SnSi4O9 (space group C2, no. 5)
functional: r²SCAN
calculated electronic band gap: 3.75 eV

Zn2SSe (space group Cm, no. 8)
functional: r²SCAN
cell volume per atom: 21.1 Å³/atom

LaIrGe2Sn (space group I4mm, no. 107)
functional: rev-vdW-DF2
DOS near EF (about ±0.2 eV): 0.353 states/eV per atom
shear modulus (VRH average): 32.81 GPa
VRH Young's modulus: 87.93 GPa
elastic stiffness constant C11: 150.0 GPa
elastic stiffness constant C12: 68.12 GPa
elastic stiffness constant C13: 62.34 GPa

Li6OTe2 (space group P-3m1, no. 164)
functional: GW (G0W0@PBEsol)
calculated electronic band gap: 2.56 eV

InGa3Sb3As (space group Pm, no. 6)
functional: r²SCAN
calculated electronic band gap: 0.28 eV

MgScIrPb (space group F-43m, no. 216)
functional: r²SCAN
volumetric mass density: 10.49 g/cm³
⟨dNN⟩: 2.888 angstrom
a-axis lattice constant: 6.670 angstrom
average Pb-site bond length (8 nearest neighbors): 2.888 angstrom

zinc diphosphide (ZnP2) (space group Pna21, no. 33)
functional: r²SCAN
highest Γ-point phonon frequency of the simulation cell: 474.2 cm-1

PtPdTe4 (space group P21/c, no. 14)
functional: rVV10
E_form: -0.24 eV per atom

CaLa2TiO6 (space group R-3, no. 148)
functional: GW (G0W0@PBE)
calculated direct gap Eg,dir: 5.500 eV

sulfuric acid (H2SO4) (space group C2/c, no. 15)
functional: rVV10
lowest zone-centre optic mode frequency (negative when imaginary): 51.99 cm-1

Zn2SeTe (space group R3m, no. 160), (0001) plane strained biaxially by +3%, remaining dimensions unchanged
functional: Stillinger-Weber (force field)
strain energy: 23.71 meV atom⁻¹
avg. in-plane stress (+ = tension): 4.463 GPa

strontium aluminum tantalate (Sr2AlTaO6) (space group I4/m, no. 87)
functional: PBEsol
remark: doubtful
lowest zone-centre optic mode frequency (negative when imaginary): -40.43 cm-1

Li3ClBr2 (space group Imm2, no. 44)
functional: PBEsol
highest Γ-point phonon frequency of the simulation cell: 370.4 cm-1

ScAlN2 (space group R3m, no. 160)
functional: PBEsol
remark: without LO-TO splitting
top zone-centre optical mode: 763 cm-1

BeInAlSe2S2 (space group C2)
functional: PBEsol
E_form: -0.80 eV per atom

MgCrBr6 (space group R-3, no. 148)
functional: r²SCAN
E_form: -1.16 eV per atom